Simulation summary

TiSiO4 in Cmmm, #65
functional: rigid-ion Morse (force field)
shear modulus (VRH average): 128.7 GPa
Young's modulus (Voigt–Reuss–Hill average): 332.7 GPa
Poisson's ratio νH in the Hill approximation: 0.293
longitudinal sound speed in the polycrystalline material: 10.31 km s⁻¹
isotropic aggregate VS: 5.579 km s⁻¹
θD from elastic constants: 879.3 K

Mn2Co3Zn in P-3m1, #164
functional: r2SCAN
formation enthalpy: -0.05 eV per atom

Bi2PS2 in C2/m
functional: MACE-MPA-0 (machine-learned potential)
lowest zone-center optical phonon frequency (negative if imaginary): 32.85 1/cm

SrTlO6I in P312, #149
functional: HSE06
formation enthalpy: -1.13 eV per atom

FeRhNi6 in Fmmm, #69
functional: PBEsol
crystal density: 9.654 g/cm³
average nearest-neighbor distance ⟨dNN⟩: 2.455 Å
a: 4.987 Å
b-axis lattice constant: 7.083 Å
c lattice constant: 9.952 Å
⟨dNN⟩ (Fe site, 12-fold coordination): 2.500 Å

Sc6TeO12 in R-3, #148
functional: r2SCAN
mean atomic volume: 11.4 Å3/atom

Ni3Fe in I4/mmm
functional: PBEsol
longitudinal sound speed in the polycrystalline material: 6.367 km s⁻¹
isotropic aggregate VS: 3.445 km s⁻¹
θD from elastic constants: 521.1 K
experiment: Ni3Fe (phase not stated): Debye temperature 400 K (calorimetric, approximate value, specific heat)

AgPt in P4/mmm, #123
functional: RPA@PBEsol
remark: doubtful: it includes the strain energy of another functional's geometry
formation enthalpy: 0.06 eV per atom

RbPbBi in P6_3mc, #186
functional: SevenNet-0 (machine-learned potential)
formation enthalpy: -0.27 eV per atom

ScTaO4 in Cmmm, #65, uniaxially strained by -2% along [010]
functional: PBEsol
mean atomic volume: 11.7 Å3/atom

Mn2CuC in R-3m, #166
functional: r2SCAN
crystal density: 6.984 g/cm³
average nearest-neighbor distance ⟨dNN⟩: 2.141 Å
a: 2.843 Å
c lattice constant: 18.89 Å
⟨dNN⟩ (Cu site, 12-fold coordination): 2.730 Å

Na2ScTiSe4 in P2/m, #10
functional: r2SCAN
theoretical band gap: 0.00 eV

MoCo2NiSi5 in Cm, #8, uniaxially strained by -0.5% along [001]
functional: PBEsol
N(E) within ~0.2 eV of EF: 0.145 states/eV per atom
E_strain: 0.239 meV atom⁻¹
σ_uniaxial (tensile > 0): -1.149 GPa

Nb11W in Immm, #71, uniaxially strained by +0.75% along [010]
functional: r2SCAN
a: 4.616 Å
b-axis lattice constant: 9.372 Å
c lattice constant: 9.890 Å
crystal density: 9.360 g/cm³
average nearest-neighbor distance ⟨dNN⟩: 2.823 Å
minimum first-shell coordination distance d_min of W: 2.815 Å

MgZn2Cl6 in C2/m, #12
functional: rVV10
lowest zone-center optical phonon frequency (negative if imaginary): 57.35 1/cm

Rh4AuMg3 in I41/amd, at 10 GPa
functional: mBEEF
theoretical band gap: 0.00 eV

1T-TiS2 in P-3m1, #164, +2% [0001] uniaxial strain, lateral dimensions fixed
functional: sX-LDA
theoretical minimum vertical band gap: 1.091 eV

SrCaCoMoO6 in P4/n, #85
functional: r2SCAN
theoretical band gap: 0.00 eV

V7Cr in I4/mmm, #139
functional: r2SCAN
a: 4.181 Å
c lattice constant: 11.88 Å
crystal density: 6.536 g/cm³
average nearest-neighbor distance ⟨dNN⟩: 2.552 Å

TbMn4Au in F-43m
functional: PBEsol
remark: not the ground state
formation enthalpy: 0.15 eV per atom

C7H5Br2NO2 in P-1, #2, uniaxially strained by -3% along [001]
functional: r²SCAN+SOC
theoretical minimum vertical band gap: 2.943 eV

Mg2Zn3S2Te3 in R3m, #160, uniaxially strained by -2% along [1-100]
functional: HSE06
a: 4.159 Å
c lattice constant: 52.23 Å
crystal density: 4.343 g/cm³
average nearest-neighbor distance ⟨dNN⟩: 2.492 Å
minimum first-shell coordination distance d_min of S: 2.344 Å
distance from S to its farthest first-shell neighbor: 2.516 Å

SrLi2O2 in I4_1/amd, #141
functional: HSE06
theoretical band gap: 4.65 eV

Ba2Ag2ZnO2S2 in I4/mmm, #139
functional: PBEsol
lowest zone-center optical phonon frequency (negative if imaginary): 48.96 1/cm

AgAuNiSn in P3m1, #156
functional: r²SCAN-L
mean atomic volume: 18.1 Å3/atom

GdCu2Al3 in P6/mmm
functional: PBEsol
isotropic aggregate VS: 3.432 km s⁻¹
θD from elastic constants: 445.0 K

Ni2CuSn in Fm-3m, #225
functional: r2SCAN
N(E) within ~0.2 eV of EF: 0.518 states/eV per atom
avg. Fermi velocity vF: 6.494 10⁵ m/s

Sc3Ru2Ga in P4/mmm, #123, -2% (001) biaxial strain
functional: r2SCAN
mean atomic volume: 16.8 Å3/atom

In3VO7 in R3m, #160, +2% (0001) biaxial strain
functional: HSE06
a: 8.840 Å
c lattice constant: 7.358 Å
crystal density: 5.076 g/cm³
average nearest-neighbor distance ⟨dNN⟩: 1.896 Å
minimum first-shell coordination distance d_min of In: 2.061 Å
distance from In to its farthest first-shell neighbor: 2.282 Å

Hf2Ni3Si4 in P-3m1, on the lattice of Ti2Ni3Si4
functional: HSE06
theoretical band gap: 0.00 eV

LiGaSTe in Cc, #9
functional: PBEsol
remark: doubtful
mh* (harmonic average over directions): 0.478 m₀

TiVFeCo in F-43m, #216
functional: MACE-MPA-0 (machine-learned potential)
bulk modulus B0: 161 GPa